DFT results

formula; system; method; remark; thermodynamic transition level ε(+1/0) relative to the valence band maximum of amorphous InGa3Zn2O8 [eV]
oxygen vacancy near the a-HfO2/a-InGa3Zn2O8 interface; at a depth of 5.5 Å in amorphous HfO2 from interface 2, 4-fold coordinated by Hf; HISS; "one site in one model; one charge is only metastable; the same calculation in HSE06 missed its lab check"; 4.37
missing gallium atom with 3 added H near the interface of amorphous Al2O3 on amorphous InGa3Zn2O8; 2.2 Å into the a-InGa3Zn2O8 from interface 1; r²SCAN; "one site in one model; one charge is only metastable; the glass itself may hold the carrier; includes a wider rearrangement of the stack; the same calculation in HSE06 missed its lab check"; -0.48